DFT results

crystal; symmetry; theory; remark; result
tetragonal Pb2Sn2Se3S; I4/mmm; r²SCAN; doubtful: the cell's symmetry or starting geometry may have kept it from a lower structure; frequency of the highest optical mode at Γ in the computed cell 142.6 cm^-1
cubic ordered Al0.75In0.25N; P-43m; PBEsol; -; "frequency of the highest optical mode at Γ in the computed cell 674.3 cm^-1; enthalpy of mixing ΔH_mix from the F-43m end members AlN and InN 48.87 meV atom⁻¹"